First-principles data

* cubic Ag2SO4 (space group Fd-3m): r2SCAN electronic permittivity by r2SCAN 3.80
* hexagonal Hf4C3Sb (space group P6_3/mmc): r2SCAN magnetic moment 0.0 μB/atom
* orthorhombic BaLuAgSe3 (space group Cmcm): r2SCAN+rVV10 density 6.99 g/cm³, energy above competing phases -7 meV/atom, cohesive energy 4.77 eV/atom
* tetragonal Sr4OF6 (space group P4_2/nmc): HSE06 computed band gap 5.5 eV